DFT results

[DFT-r2SCAN] low-density amorphous InGaZnO₄ (4.75 g/cm³), O atom (of a hydroxyl; neighbours Zn at 2.09 Å (which has 4 O), Zn at 2.11 Å (4 O), In at 2.26 Å (6 O); H at 0.975 Å; 0.98 Å from the defect) at interstitial H (charge +1; as a hydroxyl; nearest metals Zn at 2.4 Å, In at 2.5 Å, Zn at 2.6 Å, Ga at 3.3 Å and Ga at 3.7 Å) (remark: such values missed their lab check; a learned potential made the glass): quadrupole coupling C_Q of ¹⁷O = -5.22 MHz, field-gradient asymmetry η = 0.45
[DFT-r2SCAN] amorphous In-Ga oxide (In:Ga = 1:1), O atom (bonded to 2 In and 1 Ga; 3.44 Å from the defect) at interstitial H (charge +1; as a hydroxyl; nearest metals In at 2.7 Å, In at 2.7 Å, Ga at 2.8 Å, In at 2.8 Å and In at 2.9 Å) (remark: such values missed their lab check; a learned potential made the glass; includes a lasting rearrangement of the glass): quadrupole coupling C_Q of ¹⁷O = 4.85 MHz, field-gradient asymmetry η = 0.70